Calculated properties

ZrTa2Ti3Sn3 [Amm2, orthorhombic] | PBEsol | lowest zone-centre optic mode frequency (negative when imaginary) 80.39 cm⁻¹
HfZrNbN2 [R3m, rhombohedral] | PET-OMat-S (machine-learned potential) | lowest zone-centre optic mode frequency (negative when imaginary) 88.42 cm⁻¹
LiTaF6 (lithium hexafluorotantalate) [P42/mcm, tetragonal] | PET-MAD-S 1.6 (machine-learned potential) | lowest zone-centre optic mode frequency (negative when imaginary) -146.3 cm⁻¹
C14H10N2 [P21/c, monoclinic], at 0.5 GPa | r²SCAN+D3(BJ) | lowest zone-centre optic mode frequency (negative when imaginary) 58.49 cm⁻¹
CdHgZn2Te4 [Pm, monoclinic] | Stillinger-Weber (force field) | lowest zone-centre optic mode frequency (negative when imaginary) 46.31 cm⁻¹
AlGaTe2 [Cm] | rVV10 | lowest zone-centre optic mode frequency (negative when imaginary) 45.64 cm⁻¹
Ba2Rh2Zn [C2/c, monoclinic] | PET-MAD-S 1.6 (machine-learned potential) | lowest zone-centre optic mode frequency (negative when imaginary) 48.56 cm⁻¹
Pb3MgS4 [Cmmm, orthorhombic] | PBEsol | lowest zone-centre optic mode frequency (negative when imaginary) 38.08 cm⁻¹ | E_onset (α = 10 μm⁻¹) 1.762 eV | R(589 nm) 43.49 % | RI at 589 nm 4.672 | RI at 193 nm 1.192 | optical constant k at λ = 193 nm 1.636
C6H14P4O4Te2 [P-1, triclinic] | rVV10 | lowest zone-centre optic mode frequency (negative when imaginary) 27.13 cm⁻¹
SbAl3N4 [Cm] | PET-OMat-S (machine-learned potential) | lowest zone-centre optic mode frequency (negative when imaginary) 79.29 cm⁻¹
Mn3FeCo4 [Pmmm, orthorhombic] | PET-OMat-S (machine-learned potential) | lowest zone-centre optic mode frequency (negative when imaginary) 113.9 cm⁻¹
MoMnIr6 [P-6m2, hexagonal] | MACE-MPA-0 (machine-learned potential) (remark: not the ground state) | lowest zone-centre optic mode frequency (negative when imaginary) 85.05 cm⁻¹
SrSn4Se4S [Immm] | PET-OMat-S (machine-learned potential) | lowest zone-centre optic mode frequency (negative when imaginary) -47.21 cm⁻¹
Y3Pt2In3 [P-62m] | SevenNet-0 (machine-learned potential) | lowest zone-centre optic mode frequency (negative when imaginary) 61.88 cm⁻¹
Ga3Al2P2Sb3 [I-4m2, tetragonal] | MACE-MPA-0 (machine-learned potential) | lowest zone-centre optic mode frequency (negative when imaginary) 49.67 cm⁻¹
CoCu2AuIn2 [P-4m2, tetragonal] | MACE-MPA-0 (machine-learned potential) | lowest zone-centre optic mode frequency (negative when imaginary) 61.98 cm⁻¹
HgInGa4S8 [P-42m, tetragonal] | PET-MAD-S 1.6 (machine-learned potential) (remark: doubtful: it relaxed to a cell whose proportions differ from the given one's by over 8%) | lowest zone-centre optic mode frequency (negative when imaginary) 35.07 cm⁻¹
PdAuSb4 [P4/mmm, tetragonal] | PET-OMat-S (machine-learned potential) | lowest zone-centre optic mode frequency (negative when imaginary) 59.35 cm⁻¹
SbSeO [I4/mmm] | MACE-MPA-0 (machine-learned potential) | lowest zone-centre optic mode frequency (negative when imaginary) -66.63 cm⁻¹
Al2SiSe [R-3m, rhombohedral] | HSE06 | lowest zone-centre optic mode frequency (negative when imaginary) 31.99 cm⁻¹
Sr2SH2 [P-3m1, trigonal] | PET-MAD-S 1.6 (machine-learned potential) | lowest zone-centre optic mode frequency (negative when imaginary) 105.0 cm⁻¹
Pb2MnWO6 (lead manganese tungstate) [Fm-3m, cubic] | CHGNet 0.3.0 (machine-learned potential) | lowest zone-centre optic mode frequency (negative when imaginary) -176.9 cm⁻¹
PtReS4 [C2/m] | rev-vdW-DF2 | lowest zone-centre optic mode frequency (negative when imaginary) 87.05 cm⁻¹
Ga3AlAsBi3 [Pmm2, orthorhombic] | PBEsol | lowest zone-centre optic mode frequency (negative when imaginary) 29.15 cm⁻¹
USi3 (uranium trisilicide) [Pm-3m, cubic], +1.5% biaxial strain in the (001) plane, other dimensions held | PBEsol | lowest zone-centre optic mode frequency (negative when imaginary) 175.6 cm⁻¹
NbMo5 [P-3m1] | PBEsol | lowest zone-centre optic mode frequency (negative when imaginary) 194.5 cm⁻¹
MgCd3Zn2Te6 [P3m1, trigonal] | PET-OMAD-S+D3(BJ) (machine-learned potential) | lowest zone-centre optic mode frequency (negative when imaginary) 16.87 cm⁻¹
ZnInSnN3 [Cc, monoclinic] | PET-OMAD-S (machine-learned potential) | lowest zone-centre optic mode frequency (negative when imaginary) 90.89 cm⁻¹
Ca3GeO5 [P-43m, cubic] | rigid-ion Morse (force field) | lowest zone-centre optic mode frequency (negative when imaginary) 136.5 cm⁻¹
Sc4PbAsTe2 [P2/m, monoclinic] | PET-OMat-S (machine-learned potential) | lowest zone-centre optic mode frequency (negative when imaginary) 61.45 cm⁻¹
SrCaSnPbTe4 [P2/m, monoclinic] | PET-MAD-S 1.6 (machine-learned potential) | lowest zone-centre optic mode frequency (negative when imaginary) 39.04 cm⁻¹
IrCo3Ni2 [Amm2, orthorhombic] | SevenNet-0 (machine-learned potential) | lowest zone-centre optic mode frequency (negative when imaginary) 83.94 cm⁻¹